Simulation summary

Compound  Symmetry  System  Functional  Remark  Maximum zone-center phonon frequency (no LO-TO splitting) [cm^-1]
Ga2AlN3  R3, #146  +2.4% (0001) biaxial strain, out-of-plane dimension fixed  DFT-PBE  without LO-TO splitting  647